Computed values

* amorphous SiO2 capped with amorphous HfO2, O atom (bonded to 1 Si at 1.62 Å and 2 Hf at 2.06 to 2.34 Å; 4.0 Å from the defect's centre; 0.9 Å into the amorphous HfO2 from the interface) at an O vacancy with added H (charge +1; 1.2 Å into the amorphous HfO2 from the interface) in a stack: HSE06 ΔSCF (remark: atoms' shifts narrowly missed their lab check; one small model of the interface) O 1s XPS peak shift toward higher binding energy from the average position inside the amorphous HfO2 before the defect is introduced 1.23 eV
* amorphous In-Ga mixed oxide with a molar In-to-Ga ratio of 1:1, O atom (of a hydroxyl; neighbours Ga at 1.87 Å (which has 4 O), Ga at 1.88 Å (4 O); H at 1.014 Å; 1.01 Å from the defect) at interstitial H (charge +1; as a hydroxyl; nearest metals Ga at 2.3 Å, Ga at 2.4 Å, Ga at 2.7 Å, Ga at 2.8 Å and In at 2.9 Å): r2SCAN ΔSCF (remark: a learned potential made the glass; without the cell's charged background, about 0.2 eV higher per unit of positive charge) O 1s core-level binding energy shift relative to the O average in the defect-free film 2.05 eV
* non-crystalline In–Ga–Zn oxide with [In]:[Ga]:[Zn] = 1:4:1, O atom (neighbours Ga at 1.87 Å (which has 4 O), In at 2.11 Å (5 O), In at 2.22 Å (5 O); 2.62 Å from the defect) at an O vacancy holding one H (charge +1; as H on metal; the missing O was bonded to 1 In and 2 Ga; nearest metals Ga at 1.8 Å, Ga at 1.9 Å, In at 2.4 Å, Ga at 3.2 Å and Ga at 3.5 Å): LAK ΔSCF on r2SCAN geometries (remark: not checked against measurements; a learned potential made the glass; without the cell's charged background, about 0.2 eV higher per unit of positive charge) O 1s core-level binding energy shift relative to the O average in the defect-free film 0.25 eV
* low-cristobalite SiO2 (101) facet terminated by single silanols at 4.9/nm², O atom (in CH3O3S; bonded to S) of the adsorbed product of the step OH* + MeSO3H → O3SMe* + H2O, coverage 0.61 per nm²: r2SCAN ΔSCF on r2SCAN+rVV10 geometries (remark: not checked against measurements; the product may have lower forms) O 1s binding energy minus that of O bonded to S in gaseous CH3SO3H -0.23 eV
* non-crystalline In–Ga–Zn oxide with [In]:[Ga]:[Zn] = 3:2:1, O atom (neighbours Zn at 2.02 Å (which has 4 O), Zn at 2.08 Å (4 O), In at 2.13 Å (5 O), In at 2.44 Å (6 O), In at 2.45 Å (5 O); 2.45 Å from the defect) at interstitial H (charge -1; as H on metal; nearest metals In at 1.9 Å, In at 1.9 Å, Zn at 2.3 Å, In at 2.7 Å and Ga at 3.3 Å): HSE06 ΔSCF on r2SCAN geometries (remark: not checked against measurements; a learned potential made the glass; usually not the lowest form at this charge; without the cell's charged background, about 0.2 eV higher per unit of positive charge) O 1s core-level binding energy shift relative to the O average in the defect-free film -0.46 eV
* bare GaN(10-10), O atom (in O4Ru; bonded to Ru, and to 2 Ga of the surface) of reacted RuO4 (split into O3Ru (on Ga and N) and O (on Ga)), coverage 1.01 per nm²: PBEsol ΔSCF on r2SCAN+rVV10 geometries (remark: not checked against measurements; other products may be lower; less sure, as electrons probably drifted into a level that the hole pulls down) O 1s binding energy minus that of O bonded to Ru in gaseous RuO4 -4.63 eV
* amorphous In-Zn mixed oxide with a molar In-to-Zn ratio of 2:1, O atom (neighbours Zn at 1.94 Å (which has 4 O), Zn at 1.95 Å (4 O), In at 2.01 Å (5 O); 2.44 Å from the defect) at an O vacancy holding two H (charge 0; as two H on metals; the missing O was bonded to 1 In and 2 Zn; nearest metals Zn at 2.0 Å, In at 2.1 Å, Zn at 2.3 Å, In at 3.4 Å and In at 3.4 Å): HSE06 ΔSCF on r2SCAN geometries (remark: not checked against measurements; a learned potential made the glass) O 1s core-level binding energy shift relative to the O average in the defect-free film -0.28 eV
* non-crystalline In–Ga–Zn oxide with [In]:[Ga]:[Zn] = 3:1:2, hydroxyl's O at interstitial H (charge -1; with two electrons trapped on metals): r2SCAN ΔSCF (remark: a learned potential made the glass; without the cell's charged background, about 0.2 eV higher per unit of positive charge; most sites may ionize in a larger cell; some sites aren't minima in HSE06; some sites include a lasting rearrangement of the glass; most sites are probably less stable than at charge +1) relative O 1s binding energy (O mean in the defect-free film set to zero), mean across the 3 sites with 1 In + 2 Zn coordination 0.95 eV
* non-crystalline In–Ga–Zn oxide with [In]:[Ga]:[Zn] = 1:3:2, O atom (of a hydroxyl; neighbours Zn at 1.91 Å (which has 4 O), Zn at 2.01 Å (4 O), Zn at 2.09 Å (5 O); H at 0.993 Å; 0.99 Å from the defect) at interstitial H (charge +1; as a hydroxyl; nearest metals Ga at 2.3 Å, Zn at 2.4 Å, Zn at 2.4 Å, Ga at 2.7 Å and Zn at 2.7 Å): HSE06 ΔSCF on r2SCAN geometries (remark: a learned potential made the glass; without the cell's charged background, about 0.2 eV higher per unit of positive charge) O 1s core-level binding energy shift relative to the O average in the defect-free film 0.53 eV
* amorphous In3GaZn2O8 capped with amorphous HfO2, O atom (bonded to 3 Hf at 2.08 to 2.17 Å; 0.8 Å into the amorphous HfO2 from the interface) in a stack: HSE06 ΔSCF (remark: atoms' shifts narrowly missed their lab check; one small model of the interface) O 1s core-level shift with respect to the mean binding energy in the a-HfO2 interior 0.11 eV
* orthorhombic-phase (100) Hf0.5Zr0.5O2 on top of a-SiO2, O atom (bonded to 1 Si at 1.65 Å, 1 Hf at 2.08 Å and 1 Zr at 2.31 Å; 3.2 Å from the defect's centre; 0.9 Å into the orthorhombic Hf0.5Zr0.5O2 from the interface) at an O vacancy (charge +2; 1.9 Å into the amorphous SiO2 from the interface) in a stack: r2SCAN ΔSCF on HSE06 geometries (remark: atoms' shifts narrowly missed their lab check; one small model of the interface; the alloy is an ordered stand-in; includes a wider rearrangement of the stack; atoms move off their sites; the defect has rebonded away from its first site) O 1s CLS vs. the same atom with the defect absent 1.44 eV
* monoclinic hafnium oxide (No. 14), lanthanum-tin pair (La_Hf–Sn_Hf), charge -1, atom: O with 3 Hf at 2.04 to 2.16 Å, 2.7 Å from the defect: r2SCAN ΔSCF (remark: such values missed their lab check) O 1s binding energy shift with respect to the corresponding site in the pristine bulk -0.89 eV, O 1s XPS chemical shift vs. the mean of all oxygen sites in the defect-free crystal -0.64 eV, O 1s BE shift due to initial-state effects, relative to the same lattice site in the pristine bulk -0.87 eV, screening contribution to the O 1s binding-energy shift with respect to the corresponding site in the pristine crystal -0.02 eV
* amorphous Ga-Zn mixed oxide with a molar Ga-to-Zn ratio of 1:1, O atom (of a hydroxyl; neighbours Zn at 1.99 Å (which has 4 O), Zn at 2.01 Å (4 O), Zn at 2.18 Å (3 O); H at 0.992 Å; 0.99 Å from the defect) at interstitial H (charge -1; as a hydroxyl; nearest metals Zn at 2.3 Å, Zn at 2.5 Å, Zn at 2.6 Å, Zn at 2.6 Å and Ga at 2.8 Å): HSE06 ΔSCF on r2SCAN geometries (remark: a learned potential made the glass; metals trap two of the electrons; without the cell's charged background, about 0.2 eV higher per unit of positive charge) O 1s core-level binding energy shift relative to the O average in the defect-free film 0.24 eV
* amorphous InGaZn4O7 capped with amorphous Al2O3, O atom (bonded to 2 Al at 1.77 to 1.88 Å and 1 Ga at 1.85 Å; 4.7 Å from the defect's centre; 0.5 Å into the amorphous Al2O3 from the interface) at an O vacancy (charge 0; 1.4 Å into the amorphous InGaZn4O7 from the interface) in a stack: HSE06 ΔSCF (remark: atoms' shifts narrowly missed their lab check; one small model of the interface) O 1s CLS vs. the same atom with the defect absent -0.01 eV
* hydroxylated hexagonal La2O3(0001) (10.0 OH/nm²), surface O atom (bonded to O and 5 La; 3.5 Å below the adsorbate-free surface's top heavy atom) beside reacted XeF2 (split into Xe (with no bond to the surface) and 2 × F (on La)), coverage 0.83 per nm²: HSE06 ΔSCF on r2SCAN+rVV10 geometries (remark: its lab check passed, but had no case like this; one of several forms of this termination; the surface is metastable, as it has a lower form; the substrate's O line converged slowly; other products may be lower; a little less sure, as it converged slowly) ΔE_B(O 1s) relative to the substrate line 3.15 eV
* amorphous In-Zn mixed oxide with a molar In-to-Zn ratio of 1:1, O atom (neighbours Zn at 1.92 Å (which has 4 O), Zn at 2.00 Å (5 O), In at 2.09 Å (5 O), Zn at 2.16 Å (6 O)), defect-free, quenched sample 6: LAK ΔSCF on r2SCAN geometries (remark: not checked against measurements; a learned potential made the glass) O 1s core-level binding energy shift relative to the O average in the defect-free film -0.21 eV
* amorphous In-Ga-Zn oxide (In:Ga:Zn = 2:1:3), O atom (of those within 4 Å) whose 1s level changes most at an O vacancy holding one H (charge -1; with two electrons trapped on metals): HSE06 ΔSCF on r2SCAN geometries (remark: not checked against measurements; a learned potential made the glass; without the cell's charged background, about 0.2 eV higher per unit of positive charge; most sites may ionize in a larger cell; some sites aren't minima in HSE06; some sites include a lasting rearrangement of the glass; most sites are probably less stable than at charge +1) avg. ΔBE(O 1s) (25 sites, vs. mean O BE of the defect-free film) -0.35 eV, O 1s core-level binding energy shift relative to the O average in the defect-free film (minimum over 25 sites) -1.18 eV, E_b(O 1s, highest of 25 sites) − E_b(O 1s, defect-free film mean) 0.38 eV, avg. ΔBE(O 1s) (3 sites bonded to 1 In + 1 Ga + 2 Zn, vs. mean O BE of the defect-free film) 0.19 eV, relative O 1s binding energy (O mean in the defect-free film set to zero), mean across the 5 sites with 1 In + 2 Zn coordination -0.73 eV
* amorphous Al2O3 on amorphous InGa3Zn2O8, O atom (bonded to 1 S at 1.50 Å and 1 Zn at 2.04 Å with an angle of 128°; bonded to the added S; 1.5 Å into the amorphous InGa3Zn2O8 from the interface) at an O vacancy with added S (charge +6; 0.3 Å into the amorphous InGa3Zn2O8 from the interface) in a stack: PBEsol ΔSCF on HSE06 geometries (remark: atoms' shifts narrowly missed their lab check; one small model of the interface; includes a wider rearrangement of the stack; an unsure alignment; atoms move off their sites; the passivant doesn't stay bonded at the defect) O 1s XPS peak shift toward higher binding energy from the average position inside the amorphous InGa3Zn2O8 before the defect is introduced 1.84 eV, initial-state contribution to the O 1s core-level shift relative to the mean line position inside defect-free amorphous InGa3Zn2O8 1.35 eV, final-state shift ΔE_FS(O 1s) vs. the mean line inside a-InGa3Zn2O8 without the defect 0.49 eV
* 4H-silicon carbide (No. 186), gallium-oxygen pair (Ga_Si–O_C), 4H polytype, charge -1, on the C site with 4 Si at 1.89 Å and the Si site with 4 C at 1.89 to 1.90 Å, atom: O with 2 Si at 1.67 to 1.68 Å and 1 Ga at 2.25 Å, part of the defect: r2SCAN ΔSCF (remark: such values missed their lab check) ΔE_B(O 1s) relative to O_C (q = +2) -3.22 eV, initial-state contribution to the O 1s core-level shift relative to substitutional O on the C site in charge state +2 -3.73 eV, O 1s XPS shift due to final-state effects (referenced to oxygen substituting for carbon in the +2 charge state) 0.51 eV
* amorphous In-Zn mixed oxide with a molar In-to-Zn ratio of 1:2, O atom (neighbours Zn at 1.98 Å (which has 4 O), Zn at 2.05 Å (4 O), Zn at 2.09 Å (5 O), In at 2.33 Å (5 O)), defect-free, quenched sample 5: HSE06 ΔSCF on r2SCAN geometries (remark: not checked against measurements; a learned potential made the glass) O 1s core-level binding energy shift relative to the O average in the defect-free film -0.39 eV
* Si0.75Ge0.25(110)/SiO2 heterostructure with the Si0.75Ge0.25 epitaxially strained to Si, O atom (bonded to 2 Si at 1.62 to 1.66 Å with an angle of 142°; 3.3 Å from the defect's centre; 0.9 Å into the amorphous SiO2 from the interface) at a Si dangling bond (backed by three Si, a centre of the Pb family) (charge 0; spin moment 1 μB; 0.8 Å into the Si0.75Ge0.25 from the interface) in a stack: r2SCAN ΔSCF on HSE06 geometries (remark: atoms' shifts narrowly missed their lab check; one small model of the interface; the mean of any spin-split line) O 1s CLS vs. the same atom with the defect absent 0.00 eV
* amorphous Al2O3 on amorphous SiO2, O atom (bonded to 3 Al at 1.71 to 1.84 Å; 2.3 Å from the defect's centre; 2.8 Å into the amorphous Al2O3 from the interface) at an O vacancy (charge +2; 2.6 Å into the amorphous Al2O3 from the interface) in a stack: PBEsol ΔSCF on HSE06 geometries (remark: atoms' shifts narrowly missed their lab check; one small model of the interface; not converged with the cell's size) O 1s XPS peak shift toward higher binding energy from the average position inside the amorphous Al2O3 before the defect is introduced 2.66 eV, initial-state contribution to the O 1s core-level shift relative to the mean line position inside defect-free amorphous Al2O3 2.74 eV
* SiO2/Si(110), O atom (bonded to 2 Si at 1.60 to 1.72 Å with an angle of 138°; 3.4 Å from the defect's centre; 0.1 Å into the amorphous SiO2 from the interface) at interstitial H (charge -1; 2.6 Å into the Si from the interface) in a stack: HSE06 ΔSCF (remark: atoms' shifts narrowly missed their lab check; one small model of the interface) O 1s CLS vs. the same atom with the defect absent -1.22 eV
* amorphous Al2O3 between Mo(110) electrodes with 6.2 more O per nm², O atom (bonded to 1 Al at 1.77 Å and 3 Mo at 2.08 to 2.22 Å; 3.2 Å from the defect's centre; 1.3 Å outside the electrode's outer plane) at C on O's site (0.9 Å outside the electrode's outer plane) in a stack: LAK ΔSCF on r2SCAN geometries (remark: atoms' shifts narrowly missed their lab check; one small model of the interface; the stack has a lower, rebuilt form; includes a wider rearrangement of the stack; atoms move off their sites) O 1s CLS vs. the same atom with the defect absent -0.35 eV